r2SCAN+rVV10 gives the reaction AlMe3 → AlMe2* + Me* (AlMe3 = trimethylaluminium) at a full inhibitor layer of (dimethylamino)trimethylsilane (bound by SiMe3(NMe2) → SiC5H14N* + ½ H2; 2.0 per nm²) on bare W(110) (1.48 nm² cell) (remark: not checked against measurements) a reaction energy (from the separated reactants to the adsorbed products) of -1.59 eV.

HSE06-D3(BJ)//r2SCAN+rVV10 predicts that the reaction N-H* + Hf(NMe2)4 → N-Hf(NMe2)3* + HNMe2 (Hf(NMe2)4 = tetrakis(dimethylamido)hafnium) on a-Si3N4 (F: 4.3 nm⁻², NH: 4.3 nm⁻²) (A = 1.16 nm² per cell) (remark: not checked against measurements; its edge-sharing tetrahedra may be unusually reactive; one patch of a glass that a learned potential made; the slab has a lower form) has a reaction energy (from the separated reactants to the adsorbed products) of -1.95 eV, a reaction energy (from the separated reactants to the separated products) of -1.11 eV and a desorption energy of the gaseous product of 0.85 eV.

RPBE//rev-vdW-DF2 predicts that loss of one H atom from adsorbed CH3CH(CH3)NCHCNCH(CH3)CH3 to the surface, forming CH3CH(CH3)NCHCNC(CH3)CH3* and H*, on Si-terminated NiSi2(111) (remark: not checked against measurements) has a reaction energy (each species adsorbed separately) of 0.43 eV.

rev-vdW-DF2 gives OSiO(a) → SiO(a) + O(a) on the Al-terminated (001) face of θ-CuAl2 (remark: not checked against measurements; the surface itself rearranges) a reaction energy (each species adsorbed separately) of -0.17 eV.

r2SCAN+rVV10//rev-vdW-DF2 gives the dissociation of adsorbed MoO(NH2)Cl4 into adsorbed MoO(NH2)Cl3 and Cl on Mo/N-terminated β-Mo2N(001) (remark: this method puts whole depositions too far uphill; may include the slab's own magnetism) a reaction energy (each species adsorbed separately) of -2.40 eV.

HSE06-D3(BJ)//r2SCAN+rVV10 predicts that the reaction As (adatom) + Si (top layer) → As (top layer) + Si (adatom) (an adatom's exchange into the top layer) on clean Si0.75Ge0.25(001)-(2×1) at the in-plane lattice constant of Si (−1.0% strain) (A = 2.36 nm² per surface cell) (remark: not checked against measurements; a bare dimer is flat rather than buckled in some state; one random arrangement of the alloy) has a reaction energy of 0.30 eV and a reaction energy (to the product, at the best site found) of -0.30 eV.

r2SCAN+rVV10//rev-vdW-DF2 gives the reaction cyclo[CCHCHCHCH]* → cyclo[CCCHCHCH]* + H* on Ni/Si-terminated NiSi(111) precovered with 13.0 Si per nm² (in-plane cell area 1.16 nm²) (remark: not checked against measurements) a reaction energy (each species adsorbed separately) of -0.57 eV.

optB88-vdW//rev-vdW-DF2 predicts that the reaction Zn(C2H5)(acac)* → Zn(C2H5)* + acac* on Cu(111) (acac: acetylacetonate) (remark: this method puts whole depositions too far uphill) has a reaction energy (each species adsorbed separately) of 0.32 eV.

r2SCAN+rVV10//rev-vdW-DF2 gives *CH2C(O)CHC(CH2)O + *O → *CH2C(O)CHC(CH)O + *OH on Rh(111) (remark: not checked against measurements; the slab's lower magnetic state isn't used) a reaction energy (each species adsorbed separately) of 0.92 eV.

RPBE//rev-vdW-DF2 predicts that the reaction TiBr4* + Al* → TiBr3* + AlBr* on Al-terminated γ-TiAl(110) (remark: this method puts whole depositions too far uphill; may include the slab's own magnetism) has a reaction energy (each species adsorbed separately) of -0.79 eV.

RPBE//rev-vdW-DF2 predicts that *IrF6 + *Al → *IrF5 + *AlF on Ir(111) (remark: this method puts whole depositions too far uphill) has a reaction energy (each species adsorbed separately) of -2.83 eV.

r2SCAN+rVV10//rev-vdW-DF2 predicts that CFC(O)O* → CC(O)O* + F* on Ru(0001) (remark: not checked against measurements) has a reaction energy (each species adsorbed separately) of -1.12 eV.

optB88-vdW//rev-vdW-DF2 predicts that the surface reaction HN(CH3)2(a) → N(CH3)2(a) + H(a) on the Si termination of TiSi(210) (unit cell axes b < c < a) (remark: not checked against measurements) has a reaction energy (each species adsorbed separately) of 0.35 eV.

RPBE//rev-vdW-DF2 predicts that CHCO* dissociation into CH* and CO* on Ni(111) (remark: not checked against measurements) has a reaction energy (each species adsorbed separately) of -0.91 eV.

rev-vdW-DF2 gives the elementary step COOH* → CO* + OH* on Ni-terminated δ-phase Ni2Si(100) (b < a < c setting) (remark: not checked against measurements) a reaction energy (each species adsorbed separately) of -0.98 eV.

HSE06-D3(BJ)//r2SCAN+rVV10 gives the reaction Al(CH3)3(g) + H* → Al(CH3)2* + CH4(g) (exchange with a surface group; the molecule's C atom bonds to the surface group's H atom, and the rest of the molecule stays on the surface) at a surface Al atom on H/AlN(0001) (fractional H surface coverage 0.75, slab supercell with 1.00 nm² surface area per side) (remark: not checked against measurements; other bonds change too) a reaction energy (from the separated reactants to the separated products) of -2.13 eV, a reaction energy (from the separated reactants to the adsorbed products, before desorption) of -2.28 eV and a desorption energy of the gaseous product of 0.14 eV.

ωB97M-V//r2SCAN+rVV10 predicts that the reaction O-[C3H9Si]* + Ir(acac)3 → O-Ir(acac)2* + [C3H9Si]acac (Ir(acac)3 = tris(acetylacetonato)iridium) at a full inhibitor layer of (dimethylamino)trimethylsilane (bound by SiMe3(NMe2) + H* → SiC3H9* + C2H7N; 2.8 per nm²), less one molecule per cell, on a-SiO2 (4.1 OH/nm²) (A = 1.45 nm² per cell) (remark: not checked against measurements; one patch of a glass that a learned potential made; the slab has a lower form) has a reaction energy (from the separated reactants to the adsorbed products) of 1.08 eV and a reaction energy (from the separated reactants to the separated products) of 2.22 eV.

optB88-vdW//rev-vdW-DF2 gives SiHI_ads → SiH_ads + I_ads on silicon-terminated TiSi2(111) with the C54 structure (remark: not checked against measurements) a reaction energy (each species adsorbed separately) of -0.02 eV.

HSE06-D3(BJ)//r2SCAN+rVV10 predicts that the reaction SnCl4(g) + H* → SnCl3* + HCl(g) (exchange with a surface group; the two bonds swap partners) at a surface Si atom on hydrogen-terminated Si(001)-2×1 surface (A = 2.36 nm² per surface cell) (remark: not checked against measurements; other bonds change too) has a reaction energy (from the separated reactants to the separated products) of -0.63 eV, a reaction energy (from the separated reactants to the adsorbed products, before desorption) of -0.90 eV and a desorption energy of the gaseous product of 0.27 eV.

r2SCAN+rVV10//rev-vdW-DF2 gives *CH2C(O)CHC(C)O + *O → *CH2C(O)CC(C)O + *OH on Mo(321) (remark: not checked against measurements) a reaction energy (each species adsorbed separately) of 0.75 eV.

r2SCAN+rVV10//rev-vdW-DF2 predicts that Ti(NH2)Br2(a) → Ti(NH)Br2(a) + H(a) on TiN(100)-N/Ti (remark: this method puts whole depositions too far uphill) has a reaction energy (each species adsorbed separately) of 0.24 eV.

rev-vdW-DF2//r2SCAN+rVV10 predicts that the reaction [C6H4N3]* + MoO2Cl2 → Cl* + [C6H4N3]MoO2Cl at a full inhibitor layer of benzotriazole (bound by benzotriazole + OH* → C6H4N3* + H2O; 3.6 per nm²) on a-Al2O3 (7.2 OH/nm²) (A = 1.11 nm² per cell) (remark: not checked against measurements; one patch of a glass that a learned potential made; the slab has a lower form) has a reaction energy (from the separated reactants to the adsorbed products) of 0.04 eV and a reaction energy (from the separated reactants to the separated products) of 0.82 eV.

ωB97M-V//r2SCAN+rVV10 predicts that the reaction Ge-H* + SiH3Cl → Ge-SiH2Cl* + H2 on H-capped germanium (100)-(2×1) surface, one H on each atom of the dimers (A = 1.28 nm² per cell) (remark: not checked against measurements) has a reaction energy (from the separated reactants to the adsorbed products) of -0.42 eV, a reaction energy (from the separated reactants to the separated products) of -0.33 eV and a desorption energy of the gaseous product of 0.09 eV.

r2SCAN+rVV10//rev-vdW-DF2 gives loss of one F atom from adsorbed MoF3 to the surface, forming MoF2* and F*, on Si-terminated Mo5Si3(110) (remark: this method puts whole depositions too far uphill) a reaction energy (each species adsorbed separately) of -0.32 eV.

optB88-vdW//rev-vdW-DF2 predicts that the breakup of adsorbed Al(N(CH3)2)Br into surface-bound AlBr and N(CH3)2 fragments on the Al/Sc-terminated (111) face of Al3Sc (remark: this method puts whole depositions too far uphill) has a reaction energy (each species adsorbed separately) of 0.40 eV.

r2SCAN+rVV10 predicts that the reaction H* + H* → H2(g) (recombinative desorption) at two neighbouring top atoms (Ge-H and Ge-H) on H-covered Si(111) (1.15 nm² cell) (remark: not checked against measurements) has a reaction energy (to the separated products) of 1.77 eV, a reaction energy (to the adsorbed products, before desorption) of 1.73 eV and a desorption energy of the gaseous product of 0.04 eV.

ωB97M-V//r2SCAN+rVV10 gives the reaction aniline → NHPh* + H* (by N-H scission) on a-Ta2O5 (4.7 OH/nm²) (A = 1.27 nm² per cell) (remark: not checked against measurements; one patch of a glass that a learned potential made; the slab has a lower form) a reaction energy (from the separated reactants to the adsorbed products) of -0.57 eV.

r2SCAN+rVV10//rev-vdW-DF2 gives the elementary step SiCl4* → SiCl3* + Cl* on Si-terminated MoSi2(10-11) (hexagonal phase) (remark: not checked against measurements) a reaction energy (each species adsorbed separately) of -0.85 eV.

r2SCAN+rVV10//rev-vdW-DF2 predicts that the reaction RuI3* → RuI2* + I* on Ru/Si-terminated CsCl-type RuSi(110) (remark: this method puts whole depositions too far uphill) has a reaction energy (each species adsorbed separately) of -0.03 eV.

optB88-vdW//r2SCAN+rVV10 predicts that the reaction MoCl5 → MoCl4* + Cl* at a full inhibitor layer of 3-hexyne (bound by hexyne → C6H9* + ½ H2; 3.4 per nm²) on bare Co(0001) (1.47 nm² cell) (remark: not checked against measurements; a product has no bond to the surface, and might desorb) has a reaction energy (from the separated reactants to the adsorbed products) of -1.64 eV.

optB88-vdW//rev-vdW-DF2 predicts that the reaction Ru(CH3CH(CH2)CH3)Cl3* → Ru(CH3C(CH2)CH3)Cl3* + H* on Al-terminated RuAl(100) (remark: this method puts whole depositions too far uphill) has a reaction energy (each species adsorbed separately) of -0.08 eV.

rev-vdW-DF2//r2SCAN+rVV10 gives the reaction O-H* + MoF6 → O-MoF5* + HF on Cu2O(100) with 5.6 bridging OH per nm² (a model of copper's native oxide) (1.43 nm² cell) (remark: not checked against measurements) a reaction energy (from the separated reactants to the adsorbed products) of -1.55 eV.